| Compound | Space group | Case | Method | Density of states within about 0.4 eV of the Fermi energy [states/eV per atom] | Spin polarization ratio near the Fermi energy [%] | Total spin magnetic moment of the cell [μB] | Maximum spin magnetic moment on a single atom [μB] |
|---|---|---|---|---|---|---|---|
| Co5Pt3Pd2 | P4/mmm | Fe replacing Co (Fe_{Co}) (next to 4 Co and 8 Pt), dopant: Fe, 20% | PBEsol | 1.127 | -61.24 | 12.11 | 2.862 |